formula & space group & case & functional & result \\
\hline
orthorhombic PbSe & No. 63 & 2D sheet, 4 layers & rev-vdW-DF2 & valence band maximum below the vacuum level 4.63 eV \\
cubic C & No. 227 & (111) facet, 4.1 Å film, hydrogen-capped & HSE06 & EA 0.93 eV \\
cubic CsRbPtCl6 & No. 216 & - & PBEsol & ΔE_f -1.32 eV per atom \\
tetragonal K2MgNiF6 & No. 123 & - & r2SCAN0 & largest local spin magnetic moment μ_spin 1.833 Bohr magnetons \\